MoSe₄W, Sb_Se (next to 2 Mo and 1 W) in a sheet, on 1 of 24 sublattice sites by PET-OMat-S (machine-learned potential) -> substitutional energy 1.44 eV
SSeSn₂Te₂, nanosheet by PBE+D3(BJ) -> formation energy per atom -0.11 eV atom⁻¹